Formula & Symmetry & Case & Theory & Remark & Result & lab value \\
\hline
tetragonal BaNi2As2 & I4/mmm & - & DFT (r2SCAN) & - & average volume per atom 20.1 Å³/atom & - \\
UNiSi & Pnma & - & DFT (r2SCAN) & - & mass density 10.71 g cm⁻³; energy above the lowest-energy combination of other phases 34 meV atom⁻¹; cohesive energy E_c 5.48 eV/atom; N(E_F) 0.95 per eV per atom & - \\
orthorhombic RbFeOBr2 & Pbcm & - & r²SCAN+rVV10 & - & formation energy from the elements -1.55 eV/atom & - \\
AlTa3O8 & Cmmm & - & DFT (r2SCAN) & - & average volume per atom 11.0 Å³/atom & - \\
triclinic KBS2O8 & P1 & - & hybrid DFT (HSE06) & - & calculated smallest direct band-gap energy E_g,dir 8.46 eV & - \\
triclinic NaCrF3 & - & - & r²SCAN+U & - & mass density 3.45 g cm⁻³; energy above the lowest-energy combination of other phases 60 meV atom⁻¹ & - \\
CsCl-type ScAl(211) & - & - & DFT (r2SCAN) & - & surface formation energy 1.50 J/m^2 & - \\
Cu2SiS3 & Imm2 & - & r²SCAN+rVV10 & - & mass density 4.03 g cm⁻³; energy above the lowest-energy combination of other phases 14 meV atom⁻¹; cohesive energy E_c 4.26 eV/atom & Cu2SiS3 (hexagonal (wurtzite), P63mc): density 3.81 g/cm³ (experimental, not X-ray) \\
CsMnI3 & P63/mmc & - & DFT (PBE) & - & formation energy from the elements -0.91 eV/atom & - \\
orthorhombic molybdic oxide & Cmcm & spin polarisation off & r²SCAN+rVV10 & - & formation energy from the elements -2.08 eV/atom & MoO3 (orthorhombic, Pnma): formation enthalpy -745 kJ/mol (298 K) \\
orthorhombic cobalt(IV) oxide & Pnnm & - & r²SCAN+U & - & largest atomic magnetic moment 0.36 μB; J_s 0.47 T; absolute DOS spin polarization at E_F 100 %; ferromagnetic stabilization energy relative to the lowest competing magnetic order 25 meV per magnetic atom & - \\
AuInS2 & P63/mmc & - & DFT (r2SCAN) & - & formation energy from the elements -0.53 eV/atom & - \\
trigonal Rb2NbVCl6 & P-3m1 & - & r²SCAN+U+rVV10 & - & mass density 3.42 g cm⁻³; energy above the lowest-energy combination of other phases 74 meV atom⁻¹ & - \\
trigonal NaCaCrF6 & P-31c & - & DFT (PBEsol) & the magnetic order is undecided & largest atomic magnetic moment 2.35 μB; J_s 0.29 T; ferromagnetic stabilization energy relative to the lowest competing magnetic order 0.0 meV per magnetic atom & - \\
rhombohedral Cs2Ra2SbBr3 & R-3m & - & r²SCAN+rVV10 & - & mass density 4.84 g cm⁻³; energy above the lowest-energy combination of other phases 30 meV atom⁻¹; cohesive energy E_c 3.36 eV/atom & - \\
tetragonal Ba3Mn4Rh2As6 & I4/mmm & - & DFT (r2SCAN) & - & formation energy from the elements -0.97 eV/atom & - \\
Sr3Zn2Sn2N6 & R-3m & - & r²SCAN+rVV10 & - & formation energy from the elements -0.49 eV/atom & - \\
hexagonal SnNbS2 & P63/mmc & - & DFT (r2SCAN) & - & formation energy from the elements -0.98 eV/atom & - \\
Fe(CN)2 & P-31m & - & DFT (r2SCAN) & - & largest atomic magnetic moment 3.39 μB; J_s 0.00 T; ferromagnetic stabilization energy relative to the lowest competing magnetic order -3 meV per magnetic atom & - \\
tetragonal copper(II) hexafluorozirconate & I4/m & - & r²SCAN+rVV10 & - & average volume per atom 15.4 Å³/atom & - \\
orthorhombic LiV2Cl6 & Pnn2 & - & DFT (r2SCAN) & - & formation energy from the elements -1.77 eV/atom & - \\
tetragonal K3Mn4F12 & P4/mmm & - & r²SCAN+U & - & average volume per atom 14.6 Å³/atom & - \\
monoclinic Cs4AsI & P21/m & - & r²SCAN+rVV10 & - & mass density 4.32 g cm⁻³; energy above the lowest-energy combination of other phases 14 meV atom⁻¹; cohesive energy E_c 2.17 eV/atom & - \\
KHfIO6 & P4/nmm & - & DFT (r2SCAN) & - & mass density 6.02 g cm⁻³; energy above the lowest-energy combination of other phases 80 meV atom⁻¹; cohesive energy E_c 4.58 eV/atom & - \\